DFT results

Q: What does HSE06-D3(BJ) give for the band of the O-H stretch of weakly hydrogen-bonded OH bonded to Al (4 modes per cell) at the reacting site before the step O-H* + HfCl4 → O-HfCl3* + HCl on AlN(10-10), with one OH on each top Al and one H on each top N (0.9 nm² cell)?
A: The bond length averaged over the stretching bonds is 0.961 Å.

Task: estimate the r2SCAN+rVV10 result for the band of the symmetric C-H stretch of CH3 bonded to N (one mode per cell) at the reacting site after the step SiMe3(NMe2) → SiMe3* + NMe2* on pristine Al(111) (supercell cross-section 1.1 nm²) (remark: the product may have lower forms).
Answer: bond length averaged over the stretching bonds 1.104 Å and bond-parallel Cartesian force constant k∥ between the two bonded atoms 26.6 eV/Å²

Task: estimate the rev-vdW-DF2 result for the band of the C-C stretch of CH2 bonded to C and Ru (mixed with the umbrella of CH3 bonded to C; scissor of CH2 bonded to C and Ru; the higher in wavenumber of 2 such; one mode per cell) at the reacting site after the step Ru(dmbd)(CO)3 → Ru(dmbd)(CO)2* + CO (dmbd = 2,3-dimethylbutadiene) on hydroxylated α-Al2O3(0001) with a bridging OH density of 15.3 nm⁻² (supercell cross-section 1.4 nm²) (remark: the product may have lower forms).
Answer: bond length averaged over the stretching bonds 1.441 Å

Q: What does rev-vdW-DF2 give for the band of the Ge-Cl stretch of Cl bonded to Ge (2 modes per cell) at the reacting site after the step MoO2Cl* → MoO2* + Cl* (earlier: MoO2Cl2 dissociates at its bond to Cl) on clean (100) face of germanium with p(2×2)-ordered buckled dimers (supercell cross-section 1.3 nm²) (remark: the product may have lower forms)?
A: The bond length averaged over the stretching bonds is 2.206 Å.

Task: estimate the r2SCAN+rVV10 result for the band of the O-H stretch of OH bonded to Ga (5 modes per cell) at the reacting site before the step O-H* + MoO2Cl2 → O-MoO2Cl* + HCl on GaAs(110) surface with each top-layer Ga capped by one OH and each top-layer As by one H (supercell cross-section 1.4 nm²).
Answer: bond length averaged over the stretching bonds 0.964 Å and bond-parallel Cartesian force constant k∥ between the two bonded atoms 49.4 eV/Å²

Q: What does r2SCAN+rVV10 give for the band of the O-H stretch of weakly hydrogen-bonded OH bonded to Si (one mode per cell) at the reacting site before the step O-Hf(C5H5)(OH)2* + H2O → O-Hf(OH)3* + CpH (earlier: HfCp(NMe2)3 binds at O-H and loses NMe2 as HNMe2, then H2O replaces the grafted group's NMe2 with OH, releasing HNMe2 (twice)) on Q³ α-cristobalite SiO2(101) surface (4.9 SiOH nm⁻²) (supercell cross-section 1.6 nm²)?
A: The bond length averaged over the stretching bonds is 0.970 Å, the bond-parallel Cartesian force constant k∥ between the two bonded atoms is 46.2 eV/Å² and the H···O hydrogen bond distance is 2.24 Å.

Q: What does r2SCAN+rVV10 give for the band of the N-H stretch of NH bonded to two Si (one mode per cell) at the reacting site after the step N-H* + B2H6 → N-B2H5* + H2 on β-Si3N4(0001) with 6.0 NH2 and 6.0 NH per nm² (1.5 nm² cell) (remark: the product may have lower forms)?
A: The bond length averaged over the stretching bonds is 1.013 Å and the bond-parallel Cartesian force constant k∥ between the two bonded atoms is 40.7 eV/Å².

Q: What does DFT-PBEsol give for the band of the Ta-Cl stretch of Cl bonded to Ta (one mode per cell) at the reacting site after the step TaCl5 → TaCl4* + Cl* on pristine Ir(111) (supercell cross-section 1.0 nm²) (remark: the product may have lower forms)?
A: The bond length averaged over the stretching bonds is 2.289 Å.

Task: estimate the r2SCAN+rVV10 result for the band of the Ru-O stretch of O bonded to Mo and Ru (the lower in wavenumber of 2 such; one mode per cell) at the reacting site before the step MoO2Cl* → MoO2* + Cl* (earlier: MoO2Cl2 dissociates at its bond to Cl) on pristine Ru(0001) (supercell cross-section 1.0 nm²).
Answer: bond length averaged over the stretching bonds 2.086 Å and bond-parallel Cartesian force constant k∥ between the two bonded atoms 6.5 eV/Å²

Q: What does DFT-PBEsol give for the band of the Si-H stretch of SiH bonded to Ge and two Si (one mode per cell) at the reacting site after the step GeH4(g) → GeH3* + H* (at two bonded surface atoms (bare Ge and bare Ge)) on otherwise hydrogen-terminated Si(110) surface (supercell cross-section 1.3 nm²) (remark: the product may have lower forms)?
A: The bond length averaged over the stretching bonds is 1.509 Å.

Task: estimate the r2SCAN+rVV10 result for the band of the O-H stretch of weakly hydrogen-bonded OH bonded to three Zn (one mode per cell) at the reacting site after the step O-H* + MoO2Cl2 → O-MoO2Cl* + HCl on hydroxylated (0001) surface of wurtzite ZnO with 5.6 bridging OH groups per nm² (supercell cross-section 1.1 nm²) (remark: the slab has an unscreened polarization field; the product may have lower forms).
Answer: bond length averaged over the stretching bonds 0.963 Å, bond-parallel Cartesian force constant k∥ between the two bonded atoms 49.5 eV/Å² and H···Cl hydrogen bond distance 2.70 Å

Task: estimate the r2SCAN+rVV10 result for the band of the antisymmetric N-H stretch of NH2 bonded to two Mo (2 modes per cell) at the reacting site after the step N2H4 → NH2* + NH2* (N2H4 dissociates at its N-N bond) on bare Mo(110) (1.1 nm² cell) (remark: the product may have lower forms).
Answer: bond length averaged over the stretching bonds 1.017 Å and bond-parallel Cartesian force constant k∥ between the two bonded atoms 39.6 eV/Å²